Q: What does HSE06 give for cesium tantalum vanadium nitride (Cs₂TaVN₄) (F-43m)?
A: The theoretical smallest direct band-gap energy Eg,dir is 2.04 eV and the theoretical band gap including spin-orbit coupling is 2.01 eV.

Task: estimate the r2SCAN+rVV10 result for the (1 0 0) face of potassium bismuth titanium oxide (KBiTiO₄) (P2₁/c) (against: CdTe).
Answer: ionisation potential from a semi-local functional 3.87 eV and EA (semi-local DFT) 1.07 eV

Task: estimate the r²SCAN result for zinc silicon nitride (ZnSiN₂) (Pca2₁).
Answer: mass per unit volume 4.92 g cm⁻³, energy above the convex hull of competing phases -202 meV per atom and cohesive energy of the solid 4.89 eV atom⁻¹

Q: What does r²SCAN give for an interstitial H atom (Hᵢ) in NbGeSb (I4/mmm)?
A: The binding energy Eb of one inserted H atom is -1.17 eV, the effective volume of one added hydrogen atom is 3.0 Å³ and the net cell magnetic moment change ΔM for one added H atom is 0.00 Bohr magnetons.